Simulation summary

K₂PbO₂ (space group P1̄) | r²SCAN+rVV10 | mass density 4.84 g/cm3 | decomposition energy (negative if stable) -8 meV atom⁻¹ | atomisation energy per atom 3.56 eV/atom
Y₅Si₆ (space group Cmmm) | DFT-r2SCAN | mass density 4.41 g/cm3 | decomposition energy (negative if stable) 1 meV atom⁻¹ | atomisation energy per atom 5.25 eV/atom | density of states at the Fermi energy 0.38 per eV per atom
InSn₃Sb (space group P2₁/m) | r²SCAN+rVV10 | mass density 7.04 g/cm3 | decomposition energy (negative if stable) 180 meV atom⁻¹ | atomisation energy per atom 3.07 eV/atom | density of states at the Fermi energy 0.44 per eV per atom
Bi₂W₂O₉ (space group Pbcn) | DFT-r2SCAN | mass density 8.73 g/cm3 | decomposition energy (negative if stable) -4 meV atom⁻¹ | atomisation energy per atom 5.54 eV/atom
Sr7Au3 (space group P63mc) | r²SCAN+rVV10 | mass density 5.31 g/cm3 | decomposition energy (negative if stable) 1 meV atom⁻¹ | atomisation energy per atom 3.01 eV/atom | density of states at the Fermi energy 0.70 per eV per atom
Ti₃Tc₂Al (space group P3̄m1) | DFT-r2SCAN | mass density 6.71 g/cm3 | decomposition energy (negative if stable) -23 meV atom⁻¹ | atomisation energy per atom 5.63 eV/atom | density of states at the Fermi energy 0.58 per eV per atom
La₂PbHO (space group P4/nmm) | r²SCAN+rVV10 | mass density 7.45 g/cm3 | decomposition energy (negative if stable) 26 meV atom⁻¹ | atomisation energy per atom 5.16 eV/atom | density of states at the Fermi energy 0.25 per eV per atom
TaV (space group P6₃/mmc) | DFT-r2SCAN | mass density 12.22 g/cm3 | decomposition energy (negative if stable) 22 meV atom⁻¹ | atomisation energy per atom 6.35 eV/atom | density of states at the Fermi energy 0.64 per eV per atom